First-principles data

Crystal & Space group & Theory & Result \\
\hline
GdTaSi & No. 129 & DFT-r2SCAN & plasma frequency 3.77 eV; rms Fermi velocity 6.81 ×10⁵ m/s; resistivity times mean free path 24.0 ×10⁻¹⁶ Ω m²; lowest plasma frequency 1.94 eV; highest plasma frequency 4.41 eV; resistivity times mean free path along best axis 17.7 ×10⁻¹⁶ Ω m² \\
Rb3Pb2NpTe6 & No. 12 & r2SCAN+rVV10 & field gradient Vzz (Pb) -2.35 ×10²¹ V/m²; field gradient's asymmetry (Pb) 0.32 \\